Computed values

Task: estimate the HSE06 result for Gd6As2PSb3 (C2/m).
Answer: formation energy -1.50 eV atom⁻¹

Q: What does HSE06 give for Li2PbGeSeS3 (Cm)?
A: The formation energy is -0.88 eV atom⁻¹.

Q: What does LDA give for Ti5Pd (P4/mmm)?
A: The formation energy is -0.20 eV atom⁻¹.

Task: estimate the PBEsol result for CsGeSe3 (P-1).
Answer: formation energy -0.63 eV atom⁻¹

Q: What does PBEsol give for RuNiGaMg (Pmmm)?
A: The formation energy is -0.25 eV atom⁻¹.

Q: What does LDA give for In3Ga2P3Bi2 (R3m) (remark: doubtful: it includes the strain energy of another functional's geometry)?
A: The formation energy is -0.06 eV atom⁻¹.

Q: What does r²SCAN give for Cu5Ag (F-43m)?
A: The formation energy is 0.13 eV atom⁻¹.

Task: estimate the PBEsol result for Cu2InO4 (I41/a) (remark: doubtful).
Answer: formation energy -0.95 eV atom⁻¹

Task: estimate the HSE06 result for MgAu2Sn (Fm-3m).
Answer: formation energy -0.29 eV atom⁻¹

Task: estimate the LDA result for CuHg2GaS4 (I-42m) (remark: doubtful: it includes the strain energy of another functional's geometry).
Answer: formation energy -0.46 eV atom⁻¹

Task: estimate the PBEsol result for HfMoGe4 (C2/m).
Answer: formation energy -0.32 eV atom⁻¹

Task: estimate the SOGGA result for Sc2InAl3N6 (Pm).
Answer: formation energy -1.23 eV atom⁻¹